Compound & Space group & Functional & Calculated E_gap [eV] & experiment \\
\hline
GeBiSbTe4 & C2/m & HSE06@PBE & 0.74 & GeBiSbTe4 (trigonal, R-3m): band gap = 0.2 eV \\